Calculated properties

With PBE0, we obtain for a Ba_Y center in monoclinic Y2Si2O7 [P21/m] (1 in 8) a calculated largest spacing between adjacent energy levels near the Fermi level of 5.132 eV, a calculated E_gap (HOMO-LUMO) of 2.300 eV, a net magnetic moment of the simulation cell (spin only) of 1 Bohr magnetons and a maximum atom-resolved spin moment of 0.400 Bohr magnetons.
With r²SCAN, we obtain for P substituting for S (next to 3 Sn) in HfSn3S8 [R-3m] (1 in 32) a net magnetic moment of the simulation cell (spin only) of 1 Bohr magnetons and a maximum atom-resolved spin moment of 0.394 Bohr magnetons.
With PET-OMat-S (machine-learned potential), we obtain for the orthorhombic Nb2CN(100) surface [Imm2] (7.5 Å film) a surface energy of 2.67 J/m2.
Calculations on hexagonal Co6MoTa [P-6m2] with GGA-PBEsol yield a unit-cell parameter a of 5.069 Å and a lattice parameter c of 4.061 Å.
Calculations on a neutral Ga-on-Sb antisite in InGaAsSb [P3m1] (36-atom cell, from the pure elements) with GGA-PBE (remark: doubtful: it includes the strain energy of another functional's geometry) yield a formation enthalpy of 0.95 eV.
In experiments on Cr3S4 (C2/m), the ordered moment is 2.3 μB (monoclinic, for Cr, neutron diffraction). With GGA-PBEsol, we obtain for brezinaite (Cr3S4) [C2/m] a N(E) within ~0.2 eV of E_F of 0.396 states/eV per atom, a spin polarisation near the Fermi level of 12.48 % and a maximum atom-resolved spin moment of 3.095 Bohr magnetons.
Calculations on monoclinic In2Sc3N5 [C2/m] with r²SCAN yield an average distance from In to its 6 nearest neighbors of 2.322 Å.
Calculations on trigonal SnZr2Hf2S10 [P-3m1] with GGA-PBE yield a calculated largest spacing between adjacent energy levels near the Fermi level of 0.767 eV and a calculated E_gap (HOMO-LUMO) of 0.767 eV.
Calculations on the alpha-ReCsO4(001) surface [I41/amd] (11.0 Å film) with HSE06@PBE yield a calculated lowest direct bandgap of 5.912 eV.
Calculations on Mg2Ge3O8 [C2/m] with PBE+D3(BJ) yield a hole eff. mass (directional harmonic avg.) of 2.603 m0.
With GGA-PBEsol, we obtain for a neutral O interstitial in CuCrO2 [C2/m] (32-atom cell) a net magnetic moment of the simulation cell (spin only) of 1.957 Bohr magnetons and a maximum atom-resolved spin moment of 2.694 Bohr magnetons.
Calculations on a neutral Ag_i center in rocksalt AgBr (32-atom cell, Ag-rich) with PET-MAD-S 1.6 (machine-learned potential) yield a formation enthalpy of 1.37 eV.
With GGA-PBEsol, we obtain for the trigonal AuLi2Mg3(10-10) surface [P-3m1] (16.1 Å film) a surface energy of 0.91 J/m2.
With GGA-PBEsol, we obtain for the (001) surface of Li2TiF6 [P42/mnm] (8.9 Å film) a surface energy of 0.24 J/m2.
With r²SCAN, we obtain for the cubic Ru(001) surface [Fm-3m] (16.9 Å film) a N(E) within ~0.2 eV of E_F of 1.232 states/eV per atom.
Calculations on a sheet of SnPtS2Se2 [P2/m] (2 layers) with optB86b-vdW yield an ionization potential (IP) of 5.77 eV.
With rSCAN, we obtain for MgHfB4 [Pmmm] (remark: doubtful: it includes the strain energy of another functional's geometry) an enthalpy of formation of -0.61 eV atom⁻¹.
Calculations on a (111)-oriented slab of Rb2S (about 9 Å thick, with Cs for the outermost Rb) with PBEsol+SOC yield an electron affinity (EA) of 0.93 eV.
Calculations on the trigonal AlGa2P3(11-20) surface [P3m1] (7.8 Å film) with LDA yield an ionization potential (IP) of 5.70 eV.
With r²SCAN, we obtain for NaTlGa2Te4 [I422] a calculated VBM–CBM gap of 1.28 eV.
Calculations on a free-standing 2D crystal of monoclinic VAlSe2Te2 [Pm] (1 layer) with vdW-DF-C09 yield a N(E) within ~0.2 eV of E_F of 0.472 states/eV per atom and a maximum atom-resolved spin moment of 1.080 Bohr magnetons.
Calculations on a neutral V_O center (next to 1 Ge) in tetragonal Hf2GeSiO8 [I-4] (24-atom cell, from the pure elements) with MACE-MPA-0+D3(BJ) (machine-learned potential) yield a formation enthalpy of 4.40 eV.
Calculations on a free-standing 2D crystal of hexagonal BP [P63/mmc] (2 layers) with rev-vdW-DF2 yield an average nearest-neighbor distance ⟨d_NN⟩ of 1.853 Å, a thickness t measured between outermost atomic centres of 3.578 Å and an average interlayer spacing of 3.576 Å.
With GGA-PBE, we obtain for orthorhombic RuTaO4 [Cmmm] a N(E) within ~0.2 eV of E_F of 0.610 states/eV per atom.
Calculations on the (100) surface of stishovite (SiO2) [P42/mnm] (14.7 Å film) with GGA-PBEsol yield an average nearest-neighbor distance ⟨d_NN⟩ of 1.757 Å, a film thickness t from the outermost nuclear positions of 14.45 Å and a minimum distance between any two atoms of 1.701 Å.
Calculations on La substituting for Ta in a sheet of TaWS4 (1 in 6) with GGA-PBEsol yield a vacuum work function of 5.85 eV.
With SCAN, we obtain for a neutral V_O center (site 1 of 3) in monoclinic GeSi3O8 [C2/m] (36-atom cell, from the pure elements) (remark: doubtful: it includes the strain energy of another functional's geometry) a formation enthalpy of 5.73 eV.
With GGA-PBE, we obtain for the (10-10) surface of Mg5Ge [R32] (7.8 Å film) an average nearest-neighbor distance ⟨d_NN⟩ of 2.833 Å, a film thickness t from the outermost nuclear positions of 6.902 Å and a minimum distance between any two atoms of 2.737 Å.
In the lab, In (face-centred tetragonal, I4/mmm) shows a density of 7.31 g/cm³ (293 K). With GGA-PBEsol, we obtain for fcc In a unit-cell parameter a of 4.662 Å, a D_calc of 7.524 g/cm³, an average nearest-neighbor distance ⟨d_NN⟩ of 3.297 Å and an average distance from In to its 12 nearest neighbors of 3.297 Å.
Calculations on rhombohedral ZrHf2Se6 [R-3] with PBE+D3(BJ) yield a calculated VBM–CBM gap of 0.17 eV.
Calculations on an In_Ge center in trigonal GeSi5 [P-3m1] (1 in 8) with GGA-PBEsol yield a substitutional energy of 1.17 eV.
Calculations on a neutral V_Sn center in orthorhombic Sn2SiGeO8 [Immm] (24-atom cell) with PBE+D3 (remark: doubtful) yield a net magnetic moment of the simulation cell (spin only) of 3.994 Bohr magnetons and a maximum atom-resolved spin moment of 0.412 Bohr magnetons.